First-principles data

Compound; Symmetry; System; Theory; Remark; Result
hydroxylated monoclinic ZrO2(-111) surface (4.5 bridging OH/nm²); -; "C atom (in C2H3O2; bonded to 2 O and C) of reacted acetic acid (split into C2H3O2 (on Zr) and H (on O)), coverage 0.75 per nm²"; r2SCAN on r2SCAN+rVV10 geometries; "other products may be lower; less sure, as electrons probably drifted into a level that the hole pulls down"; "q_Bader(C) with the core hole (hole charge included) 0.47 e; increase in the adsorbate's Bader electron population with the core hole (an overestimate of the charge transfer) 0.24"
aqueous [SnCl3]⁻; -; trigonal pyramidal, singlet; B3LYP-D4/C-PCM with 12 explicit outer waters; -; "average bond distance r(Sn–Cl) 2.583 Å; number of H-bonds donated to outer-shell waters 0.00; hydrogen-bond number NHB (donor: outer waters, acceptor: solute) 6"
wurtzite AlN with Lu on 33.3% of the cation sites; -; (0001) film at +1% biaxial strain, one quasi-random Al32Lu16N48 cell; r2SCAN+rVV10; -; "volume per cation 24.47 Å^3; lattice constant ratio (c/a) 1.511; internal parameter u averaged over the cell 0.3976; mean in-plane stress (tensile positive) 2.8 GPa"
electron-impact ion-pair formation from gas-phase As(O)H2 giving rearranged As(O)H⁺ and H⁻; -; -; PBE0-D3(BJ)//ωB97X-D3(BJ); not checked against measurements; thermochemical reaction threshold ΔE(0 K) 9.30 eV
the gas-phase dissociative electron attachment e⁻ + SiBrI → SiBr⁻ + I; -; -; CCSD(T)//ωB97X-D3(BJ); not checked against measurements; thermochemical reaction threshold ΔE(0 K) 1.46 eV
Si0.5Ge0.5(100) (2×1) reconstruction with one Cl on each atom of the dimers; -; etch step (*Ge)(*GeCl)(*Si)SiCl + Cl2(g) → (*Ge)(*Si)SiCl2 + *GeCl2 (Cl2 breaking the Si-Ge dimer bond), 1.22 nm² cell; r2SCAN+rVV10; "this method missed its lab check on barriers; a lower path may exist; one random arrangement of the alloy"; "activation barrier relative to the adsorbed state 1.17 eV; TS energy relative to separated reactants 0.96 eV; backward reaction barrier 2.72 eV; effective barrier, defined as the largest rise from any state to a later state 1.17 eV"
gas-phase reaction [SnF2]2 → 2 SnF2; -; -; a collision-limit estimate on PBE0-D3(BJ); not checked against measurements; "log10 of an upper bound on the high-pressure rate constant in s⁻¹ at 200 °C 1.7; log10 of an upper bound on the high-pressure rate constant in s⁻¹ at 300 °C 4.6; log10 of an upper bound on the high-pressure rate constant in s⁻¹ at 400 °C 6.5"
the reaction MoO2Cl2* → MoO2Cl* + Cl* on Si-terminated hexagonal MoSi2(10-11); -; -; RPBE//rev-vdW-DF2; this method puts whole depositions too far uphill; surface reaction energy ΔE, each adsorbate in its own cell -0.45 eV
(001)-oriented polar orthorhombic Hf0.5Zr0.5O2 (space group Pca2_1) between short-circuited titanium-terminated TiN(111) electrodes; -; 8 cation planes thick, ordered alloy, rock-salt TiN strained to fit the film, abrupt single-domain model, polarization counted from cubic fluorite, with 1/2 F added for each outermost cation at its top interface; r2SCAN+rVV10; not checked against measurements; "energy difference between polarization states (up minus down) -0.14 J/m^2; VTE at which both polarities are equally favorable in energy (first-order estimate) 0.13 V"
CH3N(C)CH(ads) → CH3NC(ads) + CH(ads) on Rh(111); -; -; harmonic transition-state theory on RPBE//rev-vdW-DF2; -; "base-10 logarithm of the forward reaction rate constant in s⁻¹ at 200 °C 5.7; base-10 logarithm of the forward reaction rate constant in s⁻¹ at 300 °C 7.0; base-10 logarithm of the forward reaction rate constant in s⁻¹ at 400 °C 7.9; log10 of the reverse rate coefficient in s⁻¹ per surface site at 300 °C, for unit coverages of the reacting species -2.5"
graphite(0001); -; one impact of a neutral 5 eV Ar atom, incident at 60° from the normal, on a line that passes 1.38 Å from C at the top and 1.31 Å from C at the top, slab at 0 K; r2SCAN molecular dynamics; one trajectory, not a mean; "maximum Ar penetration depth (measured from the highest target atom, negative above it) -2.26 Å; closest-approach distance r_min of the projectile to any carbon atom 2.50 Å"
atomic H on O-precovered Mo(110) (10.7 O/nm²); -; 1.12 nm² cell; rev-vdW-DF2; "this method missed its lab check on clean surfaces; the layer rearranges into a lower form than its reference; the layer has a lower arrangement that the search missed"; "H2(g)-referenced formation energy -0.48 eV; weakening of adsorption relative to the clean surface (positive if weaker) 0.23 eV"
amorphous phase of InGaZnO4 (3 K/ps quench); -; "O atom (neighbours Ga at 1.89 Å (which has 3 O), In at 2.15 Å (6 O), Zn at 2.16 Å (5 O), In at 2.30 Å (6 O); 3.28 Å from the defect) at an O vacancy (charge +1; the missing O was bonded to 1 Ga and 2 Zn; nearest metals Ga at 1.8 Å, Zn at 2.1 Å, Zn at 2.1 Å, Zn at 3.2 Å and Zn at 3.5 Å)"; HSE06 on r2SCAN geometries; "a learned potential made the glass; this form is never the stable one in HSE06"; "s contribution to the local spin moment in the PAW sphere 0.004 electrons; p spin population ρp inside the atom's PAW sphere 0.046 electrons"
bare W(110) surface; -; "reaction [C4H11O3P]* + Ru(tmm)(CO)3 → [C4H11O3P]Ru(tmm)(CO)2* + CO (Ru(tmm)(CO)3 = tricarbonyl(trimethylenemethane)ruthenium) at a full inhibitor layer of butylphosphonic acid (bound by BuPO3H2 → PC4H10O3* + ½ H2; 5.4 per nm²), 1.48 nm² cell, gas at 10 Pa"; transition-state theory on rev-vdW-DF2//r2SCAN+rVV10; "not checked against measurements; from a constrained structure, not a true saddle; with estimated vibrations"; lg(k/s⁻¹) for the reaction starting from the adsorbed state, 250 °C -52.7
the reaction Cu(P(CH3)3)(acac)* → Cu(acac)* + P(CH3)3* on Cu(111); -; acac: acetylacetonate; harmonic transition-state theory on optB88-vdW//rev-vdW-DF2; the same calculation in rev-vdW-DF2 missed its lab check on barriers; "base-10 logarithm of the forward reaction rate constant in s⁻¹ at 200 °C 7.8; base-10 logarithm of the forward reaction rate constant in s⁻¹ at 300 °C 8.6; base-10 logarithm of the forward reaction rate constant in s⁻¹ at 400 °C 9.1; log10 of the reverse rate coefficient in s⁻¹ per surface site at 300 °C, for unit coverages of the reacting species 8.7; log10 of the reactive sticking coefficient at 300 °C 0.0"
cubic zinc-blende GaN with 8.33% of the cations substituted by Sr and 8.33% by Sn; -; stress-free, one quasi-random Ga40Sr4Sn4N48 cell; DFT-PBEsol; not checked against measurements; unit-cell dimension a 4.615 Å
α-quartz silica; -; Na_{i} center, charge 0, spin 1/2, about C1 symmetry, nucleus: Si with 4 O at 1.69 to 1.76 Å, with the most spin; DFT-HSE06; this charge is never the stable one; "site spin magnetisation (Voronoi-cell integration) 0.575 electrons; atomic s spin population ρs (PAW sphere) 0.121 electrons; p contribution to the site's PAW-sphere spin magnetisation 0.118 electrons; d-projected spin magnetization within the atom's PAW sphere 0.028 electrons"
a-InGaO (In:Ga = 1:1); -; "O atom (neighbours Ga at 1.88 Å (which has 4 O), Ga at 1.89 Å (4 O), In at 2.08 Å (5 O); 2.37 Å from the defect) at interstitial H (charge -1; as H on metal; nearest metals Ga at 1.7 Å, Ga at 2.2 Å, In at 2.3 Å, In at 2.9 Å and Ga at 3.1 Å)"; r2SCAN ΔSCF; "not checked against measurements; a learned potential made the glass; usually not the lowest form at this charge; includes a lasting rearrangement of the glass; without the cell's charged background, about 0.2 eV higher per unit of positive charge"; O 1s XPS binding energy shift vs. the mean over O atoms in the defect-free film -0.28 eV
antipolar o-HfO2 (Pbca) with 3.12% Cd cation substitution compensated by 1.56% vacancies on the O sublattice; -; stress-free, one quasi-random Hf31CdO63 cell; r2SCAN+rVV10; -; volume per cation 33.03 Å^3
gas-phase dissociation AlH(NEtMe2) → AlH + NEtMe2; -; -; ωB97M-V//ωB97X-D3(BJ); not checked against measurements; dissociation energy at 0 K 0.69 eV
InAl7N8; Cm, monoclinic; Mo_{Al} center, an ordered alloy, on the 4b site with 4 N neighbours at a mean 1.90 Å, with chemical potentials relative to the elements of -1.07 eV for Mo and -3.06 eV for Al; r2SCAN with HSE06 band edges; "an unsure finite-size correction; not checked against measurements"; defect formation energy of the +3 charge state for EF at the valence band edge -3.17 eV
gaseous PdF3; -; name: palladium trifluoride; PBE0-D3(BJ)//ωB97X-D3(BJ); "not checked against measurements; a ground state's spin is unsure"; adiabatic ionisation energy 12.52 eV
beta-silicon nitride; -; C_{Si}-O_{N} complex, charge -1, on the N site with 3 Si at 1.73 to 1.74 Å, atom: Si with 1 O at 1.63 Å and 3 N at 1.72 to 1.73 Å, 1.6 Å from the defect; HSE06 ΔSCF on r2SCAN geometries; "such values missed their lab check; the frozen core may make Si's shifts 10 to 20% too large"; EB(Si 2p) − EB(Si 2p, perfect crystal) -0.22 eV
CH3C(CH2)OH(ads) → CH3C(CH)OH(ads) + H(ads) on the Ru(10-11) surface; -; -; optB88-vdW//rev-vdW-DF2; the same calculation in rev-vdW-DF2 missed its lab check; "ETS − EIS, with the adsorbed reactant as initial state 0.36 eV; transition-state level on the energy profile, with the gas-phase reactant as zero -1.30 eV"